Calculated properties

Crystal & Space group & Functional & Remark & Direct-transition absorption onset at α = 1 × 10⁴ cm⁻¹ [eV] & Computed blueshift of the absorption onset from the bandgap [eV] & Direct-transition absorption onset at α = 10 × 10⁴ cm⁻¹ [eV] & Direct absorption coefficient at 589 nm [per μm] & Limiting efficiency of a 0.5-micrometre-thick solar cell based on the direct absorption spectrum [%] \\
\hline
monoclinic AgSbSO$_{2}$F$_{6}$ & P2$_{1}$/c & r2SCAN shifted to the HSE06 gap & - & 4.35 & 0.06 & 4.72 & 0.00 & 0.0 \\
monoclinic Al(SH)S & Pm & r2SCAN+rVV10 shifted to the HSE06 gap & - & 4.91 & 0.27 & 5.44 & 0.00 & 0.0 \\
C8H6AgN3O2 & P2_1/c & r2SCAN+rVV10 shifted to the HSE06 gap & - & 3.76 & 0.12 & 4.46 & 0.00 & 0.4 \\
orthorhombic MnAlF$_{5}$ & Cmcm & r2SCAN+U shifted to the HSE06 gap & - & 6.77 & 0.68 & 8.25 & 0.00 & 0.0 \\
monoclinic C$_{5}$H$_{12}$GaN & P2$_{1}$/c & r2SCAN+rVV10 shifted to the HSE06 gap & - & 6.33 & 0.30 & 6.83 & 0.00 & 0.0 \\
monoclinic TlGaP$_{2}$S$_{7}$ & C2 & r2SCAN shifted to the HSE06 gap & - & 3.11 & 0.23 & 3.40 & 0.00 & 3.5 \\
triclinic Na$_{4}$MnSbO$_{6}$ & P1 & r2SCAN+U shifted to the HSE06 gap & - & 2.91 & 0.06 & 4.42 & 0.00 & 3.9 \\
C15H14N2O2S & P-1 & r2SCAN+rVV10 shifted to the HSE06 gap & - & 3.12 & 0.02 & 3.16 & 0.00 & 2.9 \\
orthorhombic NaGaOS & Pmc2$_{1}$ & r2SCAN shifted to the HSE06 gap & - & 4.19 & 0.12 & 4.86 & 0.00 & 0.0 \\
rhombohedral Rb$_{3}$AuSe$_{2}$ & R$\bar{3}$c & r2SCAN+rVV10 shifted to the HSE06 gap & - & 3.61 & 0.63 & 4.00 & 0.00 & 1.2 \\
triclinic AgTiF$_{6}$ & P$\bar{1}$ & r2SCAN shifted to the HSE06 gap & - & 3.01 & 0.06 & 3.35 & 0.00 & 3.3 \\
monoclinic Tl$_{2}$TiTe$_{3}$O$_{12}$ & C2 & r2SCAN shifted to the HSE06 gap & - & 4.19 & 0.82 & 4.35 & 0.00 & 0.0 \\
monoclinic VOF$_{2}$ (vanadium oxydifluoride) & P2$_{1}$/c & r2SCAN+U shifted to the HSE06 gap & - & 4.74 & 1.05 & 5.67 & 0.00 & 0.1 \\
β-zinc molybdate & - & r2SCAN shifted to the HSE06 gap & - & 3.64 & 0.08 & 4.15 & 0.00 & 0.7 \\
rhombohedral Li$_{2}$CaMgCl$_{6}$ & R3 & r2SCAN shifted to the HSE06 gap & - & 7.13 & 0.05 & 7.42 & 0.00 & 0.0 \\
rhombohedral Li$_{7}$TaO$_{6}$ & R3 & r2SCAN shifted to the HSE06 gap & - & 6.37 & 0.24 & 6.44 & 0.00 & 0.0 \\
euclase (BeAlSiO$_{4}$(OH)) & - & r2SCAN shifted to the HSE06 gap & - & 8.07 & 0.54 & 8.83 & 0.00 & 0.0 \\
monoclinic C$_{6}$H$_{4}$Cl$_{2}$CuN$_{2}$ & P2$_{1}$/c & r2SCAN+rVV10 shifted to the HSE06 gap & - & 3.35 & 0.35 & 4.21 & 0.00 & 1.2 \\
triclinic TlTiHF$_{6}$ & P1 & r2SCAN shifted to the HSE06 gap & - & 5.07 & 0.11 & 5.27 & 0.00 & 0.0 \\
orthorhombic ZnMn$_{11}$O$_{16}$ & C222 & r2SCAN+U shifted to the HSE06 gap & - & 2.80 & 0.06 & 3.48 & 0.00 & 6.9 \\
Dy2O3 & P-3m1 & r2SCAN shifted to the HSE06 gap & 4f levels left out & 6.00 & 0.25 & 6.27 & 0.00 & 0.0 \\
YMn2O5 & Pbam & r2SCAN+U shifted to the HSE06 gap & - & 3.39 & 0.31 & 3.70 & 0.00 & 2.1 \\
trigonal KAgPtF$_{6}$ & P$\bar{3}$1c & r2SCAN shifted to the HSE06 gap & - & 4.15 & 0.20 & 4.29 & 0.00 & 0.0 \\
triclinic InTiF$_{6}$ & P$\bar{1}$ & r2SCAN+U shifted to the HSE06 gap & - & 3.19 & 0.13 & 7.93 & 0.00 & 1.2 \\
monoclinic Na$_{3}$LiCrSbO$_{6}$ & C2 & r2SCAN+U shifted to the HSE06 gap & - & 5.06 & 0.60 & 6.19 & 0.00 & 0.0 \\
triclinic C$_{11}$H$_{10}$Cl$_{4}$N$_{2}$Pd & P$\bar{1}$ & r2SCAN+rVV10 shifted to the HSE06 gap & - & 3.65 & 0.07 & 3.95 & 0.00 & 0.7 \\
trigonal SrCaCuF$_{6}$ & P$\bar{3}$1c & r2SCAN shifted to the HSE06 gap & - & 4.51 & 0.05 & 7.68 & 0.00 & 0.0 \\
trigonal Rb$_{2}$NaRhH$_{6}$ & P$\bar{3}$m1 & r2SCAN shifted to the HSE06 gap & - & 4.77 & 0.30 & 5.42 & 0.00 & 0.0 \\
monoclinic Ca$_{3}$Cu$_{2}$Ni(PO$_{4}$)$_{4}$ & P2$_{1}$ & r2SCAN+U shifted to the HSE06 gap & - & 3.88 & 0.10 & 4.82 & 0.00 & 0.1 \\
Na3TaSeS3 & R3m & r2SCAN+rVV10 shifted to the HSE06 gap & - & 4.16 & 0.10 & 4.17 & 0.00 & 0.0 \\
Cs2SiTe2S & C2/m & r2SCAN+rVV10 shifted to the HSE06 gap & - & 3.16 & 0.31 & 3.48 & 0.00 & 3.0 \\
monoclinic C$_{9}$H$_{4}$Br$_{3}$N & P2$_{1}$/c & r2SCAN+rVV10 shifted to the HSE06 gap & - & 3.61 & 0.00 & 3.64 & 0.00 & 0.9 \\